Calculated properties

Crystal & Case & Method & Remark & Stable charge state q at E_F = E_V (amorphous InGaZn₄O₇) [e] & Most stable charge state when E_F lies at the CBM of a-InGaZn₄O₇ [e] \\
\hline
interstitial O near the interface of amorphous HfO2 on amorphous InGaZn4O7 & 1.9 Å into the amorphous HfO2 from interface 1, bonded to 2 Hf + 1 O at charge +2, bonded to 4 Hf at charge -2 & TASK & one site in one model; shallow levels aren't counted & 1 & -2 \\